Within scalar-relativistic r2SCAN, the S–S pair (neutral atoms, isolated) (most stable electronic state found within the spin-unrestricted approach) is found to have an expectation value of S² at a separation of 0.45 Å of 1.00, an expectation value of S² at a separation of 0.5 Å of 1.00, an expectation value of S² at a separation of 0.6 Å of 1.00, an expectation value of S² at a separation of 0.7 Å of 1.00, an expectation value of S² at a separation of 0.8 Å of 2.02 and an expectation value of S² at a separation of 0.9 Å of 2.01.